Simulation summary

Formula, Symmetry, Case, Theory, Remark, Result
polar orthorhombic hafnium(IV) oxide, Pca2₁, "pair made of an yttrium-for-hafnium substitution and a tantalum-for-hafnium substitution, charge +1, spin 1/2, about C1 symmetry, nucleus: Hf with 7 O at 2.08 to 2.25 Å, 2.11 Å from the atom with the most spin", PBEsol on HSE06 geometries, the electron may be partly the host's own, Voronoi spin population of the atom -0.008 electrons
4H-carborundum, -, "pair made of a scandium-for-silicon substitution and a magnesium-for-silicon substitution, 4H polytype, charge 0, spin 3/2, on the hexagonal site of Si and the quasi-cubic site of Si, about Cs symmetry, nucleus: Si with 4 C at 1.85 to 1.89 Å, 3.49 Å from the atom with the most spin, mean of 2 alike", HSE06, the ground state is unsure, Voronoi spin population of the atom 0.002 electrons; integrated s spin density inside the atomic PAW sphere -0.003 electrons; p contribution to the site's PAW-sphere spin magnetisation -0.003 electrons; d-orbital spin population in the atom's PAW sphere 0.008 electrons